[GGA-PBE] VGe2 [P6422], on the lattice of VSi2: computed band gap E_g = 0.00 eV
[GGA-PBEsol] Pb2SeTe [R-3m]: mass per unit volume = 8.367 g/cc, average nearest-neighbor distance = 3.102 Å, a-axis lattice constant = 4.434 Å, length of lattice vector c = 21.71 Å, average Pb-site bond length (6 nearest neighbors) = 3.136 Å
[PET-OMAD-S (machine-learned potential)] HfW [Pm-3m], +2.4% biaxial strain in the (110) plane, other dimensions held (remark: without LO-TO splitting): maximum zone-center phonon frequency (no LO-TO splitting) = 157 1/cm
[LDA] Al3PAs2 [I-4m2]: bulk elastic modulus = 80 GPa